Calculated properties

Mg2MnGaN4 (Pmn21), (110) surface, 8.5 Å film
functional: DFT (PBEsol)
largest spin moment on one atom: 1.560 μB

Sr$_2$MoAlO$_6$ (Fm-3m, No. 225), Mo-site Nb (Nb$_{\mathrm{Mo}}$), substituted fraction x = 1/4
functional: r2SCAN meta-GGA
density of states within about 0.4 eV of the Fermi level: 0.208 states/eV per atom
spin polarisation near the Fermi level: 94.15 %
net spin moment of the cell: 3 μB
largest spin moment on one atom: 0.633 μB

HfCoSi (Pnma, No. 62), neutral Si on the Hf site (Si$_{\mathrm{Hf}}$), 24-atom simulation cell
functional: DFT-LDA
density of states within about 0.4 eV of the Fermi level: 0.679 states/eV per atom

HfSnS3Se (P3m1), Sb substituting for S (site 4 of 6), 1 in 18
functional: r2SCAN+D3(BJ)
remark: doubtful: the moment doesn't fit the electron count, so bands are partly filled on this k-mesh
net spin moment of the cell: 0.750 μB
largest spin moment on one atom: 0.215 μB

Sr$_2$MgGa$_7$ (P-4m2, No. 115)
functional: r2SCAN meta-GGA
density of states within about 0.4 eV of the Fermi level: 0.237 states/eV per atom

Fe$_4$NiAl$_5$ (P4/mmm, No. 123)
functional: r2SCAN meta-GGA
remark: doubtful: the cell isn't fully relaxed
density of states within about 0.4 eV of the Fermi level: 0.769 states/eV per atom
spin polarisation near the Fermi level: -45.57 %
largest spin moment on one atom: 1.896 μB

MgZrO$_3$ (R-3, No. 148), (11-20) slab, 8.0 Å slab
functional: HSE06 hybrid DFT
electron affinity: 2.31 eV

Ga$_3$Al$_3$SbP$_2$As$_3$ (Cm, No. 8)
functional: PBEsol+D3(BJ)
remark: doubtful
mean electron mass: 0.27 electron masses

Ti$_6$Ni$_7$Al$_{16}$ (Fm-3m, No. 225), neutral Ni on the Ti site (Ni$_{\mathrm{Ti}}$), 29-atom simulation cell
functional: DFT (PBEsol)
density of states within about 0.4 eV of the Fermi level: 0.509 states/eV per atom

Li3RhH4 (Cmcm), neutral H vacancy (site 2 of 2), 48-atom cell
functional: r2SCAN meta-GGA
remark: doubtful: the result may have an error that comes from the set-up or the analysis
largest spin moment on one atom: 0.212 μB

Sn$_3$Ge$_4$ (P-1, No. 2), neutral Sn-site vacancy (V$_{\mathrm{Sn}}$) (site 3 of 3), 28-atom simulation cell
functional: optPBE-vdW
density of states within about 0.4 eV of the Fermi level: 0.262 states/eV per atom

Ti$_3$Co$_2$Ga$_3$ (P-62m, No. 189), (10-10) slab, 17.1 Å slab
functional: r2SCAN+rVV10
computed band gap: 0.00 eV

CoIn$_2$ (Fddd, No. 70), (010) slab, 9.4 Å slab
functional: HSEsol
net moment: 0.50 μB per atom

KNaTiF$_6$ (P312, No. 149), neutral F-site vacancy (V$_{\mathrm{F}}$), 27-atom simulation cell
functional: r2SCAN meta-GGA
net spin moment of the cell: 1 μB
largest spin moment on one atom: 0.573 μB

InAl3N3P (Pm), neutral Al vacancy (site 1 of 3), 32-atom cell, from the pure elements
functional: HSE06 hybrid DFT
remark: doubtful: it includes the strain energy of another functional's geometry
defect formation energy: 6.80 eV

Cd3Hg2STe4 (P1)
functional: SevenNet-l3i5+D3(BJ) (machine-learned potential)
energy of formation: -0.30 eV per atom